Computed values

PBE+D3(BJ) gives ordered TlGaS0.5Se1.5 (space group P3m1) a mean atomic volume of 26.6 A^3/atom.

MACE-MPA-0 (machine-learned potential) gives ordered KCl0.5Br0.5 (space group R-3m) a mean atomic volume of 35.1 A^3/atom.